First-principles data

freestanding (001)-oriented ZrO2 thin film 6 cation layers thick, cut from the ferroelectric orthorhombic Pca2_1 phase, polar axis c, with 1 H2O taken up on each face and 1 × (H⁺ taken off on the positive face and H⁺ added on the negative face) per 27 Å² cell by one-shot HSE06 on r2SCAN+rVV10 orbitals and geometries (remark: not checked against measurements) => specific surface energy (mean of both faces, relative to the crystal and free H2O at 0 K) 0.7 J/m², energy with respect to the bulk monoclinic (P21/c) phase and isolated H2O at 0 K 251.8 meV per cation, parent-crystal ΔE vs. bulk monoclinic (P21/c) 62.4 meV per cation
vacuum-separated HfO2 (-111) slab containing 5 cation layers and constructed from the monoclinic structure (space group P21/c), at +3% biaxial strain, bare by r2SCAN on r2SCAN+rVV10 geometries (remark: not checked against measurements) => specific surface energy (mean of both faces, relative to the equally strained crystal) 1.4 J/m², energy difference ΔE relative to the undeformed monoclinic (P21/c) bulk crystal 462.3 meV per cation, energy of the equally strained parent crystal relative to the unstrained bulk monoclinic (P21/c) phase 63.1 meV per cation, absolute value of the vacuum-level discontinuity across the film 0.00 eV